At the MACE-MPA-0 (machine-learned potential) level, orthorhombic NbTi3C4 (Pmmm, No. 47) shows a B_0 of 283 GPa.
At the DFT-PBEsol level, rhombohedral Sr3CaRh6Zn2 (R3m, No. 160) shows a B_0 of 107 GPa.
At the DFT-PBEsol level, tetragonal HfZrRh2As2 (P-4m2, No. 115) shows a B_0 of 165 GPa.
At the DFT-PBEsol level, rhombohedral GeTl2Se2O8 (R-3m, No. 166) shows a B_0 of 34 GPa.